Calculated properties

## orthorhombic BaAu2GeTe4 [I222], Al_Ge, 1-in-4 replacement
HSE06 results
calculated width of the largest electronic gap close to EF: 0.350 eV
calculated HOMO-LUMO energy gap ΔEHL: 0.000 eV

## VCr7 [I4/mmm], (100) surface, 4.0 Å film
r2SCAN+rVV10 results
surface energy: 3.7 J/m^2

## Hf4ZrC2N3 [C2/m]
TM results
remark: doubtful: it includes the strain energy of another functional's geometry
formation enthalpy: -1.6 eV per atom

## monoclinic CsNbP2O8 [C2/m], P_i^0, 36 atoms per supercell, pure elements as reference
HSE06 results
remark: doubtful: it includes the strain energy of another functional's geometry
formation energy E_f: 3.4 eV

## In2AlAs3 [C2221], (110) surface, 5.6 Å film
PBEsol results
remark: doubtful: the cells may differ in a second way, such as a distortion that only some of them made, so their differences needn't come from the stated change
IP: 4.5 eV

## orthorhombic Ba5GaSi2 [Fmmm], La_Ba (13-fold site), 1-in-20 replacement
MS0 results
remark: doubtful: it includes the strain energy of another functional's geometry
substitutional energy: -0.2 eV

## monoclinic Hf2NbWC4 [C2/m], (010) surface plane, 7.9 Å thick film
HSE06 results
electron work function: 3.5 eV

## B2 CoSi, Nb_Co, x_Nb = 25%
HSE06 results
remark: doubtful
net μ_spin per cell: 1.779 μB
maximum site-projected spin moment: 0.974 μB

## monoclinic K2VBr6 [C2/m], (001) surface plane, 11.8 Å thick film
PBEsol+DMFT results
largest long-lived d-shell local moment in the paramagnetic state: 1.129 μB
largest instantaneous d-shell moment m_inst: 1.747 μB

## Mn2HfWO8 [Cmmm], (010) surface, 7.0 Å film
HSEsol results
remark: not the ground state
magnetization M: 0.7 μ_B/atom

## Nb5W3 [P4/mmm], neutral Nb vacancy (site 1 of 3), 32-atom cell, Nb-rich
r2SCAN+SOC results
remark: doubtful: it includes the strain energy of another functional's geometry
formation energy E_f: 5.0 eV

## Pt3Cu8 [C2/m], Co substituting for Pt (next to 11 Cu and 1 Pt), 1 in 9
r²SCAN results
lattice parameter a: 8.179 angstrom
unit-cell parameter b: 3.703 angstrom
lattice constant c: 9.441 angstrom
average nearest-neighbor distance at the 12-coordinate dopant site: 2.577 angstrom
change in average atomic volume: -0.816 %

## trigonal Pu2O2S [P-3m1], (11-20) surface plane, 7.6 Å thick film
PBEsol results
surface energy: 1.1 J/m^2

## tetragonal Li2TlAsSe4 [I-42m]
AM05 results
calculated bandgap energy: 0.7 eV

## orthorhombic ZnInPO [Pmc21]
SevenNet-l3i5 (machine-learned potential) results
VRH shear modulus G: 24.19 GPa
Hill Young's modulus EH: 65.62 GPa
highest zone-center phonon frequency of the computed cell: 363.0 1/cm
VRH Poisson's ratio: 0.356
aggregate compressional wave velocity VP: 4.577 km s⁻¹
transverse elastic wave velocity in the polycrystal: 2.163 km s⁻¹

## hexagonal Hf4ZnN2S [P-6m2], C_N, 1-in-8 replacement
r²SCAN results
remark: doubtful
substitutional energy: 0.8 eV

## MgCd2ZnSe4 [Pm], neutral Se vacancy (next to 1 Cd, 1 Mg and 2 Zn), 32-atom cell
BEEF-vdW results
calculated width of the largest electronic gap close to EF: 1.268 eV
calculated HOMO-LUMO energy gap ΔEHL: 1.268 eV

## triclinic Hg3As2Cl2 [P-1], Se_Cl, 1-in-10 replacement
LDA results
calculated width of the largest electronic gap close to EF: 0.449 eV
calculated HOMO-LUMO energy gap ΔEHL: 0.000 eV

## KSrBrI2 [Cmcm], neutral I vacancy, 30-atom cell
vdW-DF2 results
net μ_spin per cell: 0.967 μB
maximum site-projected spin moment: 0.051 μB

## orthorhombic Nb8Ge [Fmmm], (100) surface plane, 9.2 Å thick film
r²SCAN results
near-Fermi-level density of states (DOS, window half-width ≈ 0.2 eV): 1.056 states/eV per atom

## trigonal Sc2C [P-3m1], Ag_Sc, x_Ag = 5.56%
r²SCAN results
near-Fermi-level density of states (DOS, window half-width ≈ 0.4 eV): 0.636 states/eV per atom

## Mn6Al11Tl [C2/m], close pair
PET-OMat-S (machine-learned potential) results
remark: not the ground state
pair association energy (negative favors association): -0.125 eV

## orthorhombic TaMoCo5Pt [Amm2]
SevenNet-l3i5 (machine-learned potential) results
bulk modulus B0: 252 GPa

## trigonal Pb2SnSTe2 [P-3m1], (11-20) surface plane, 8.8 Å thick film
r²SCAN results
electron affinity: 3.6 eV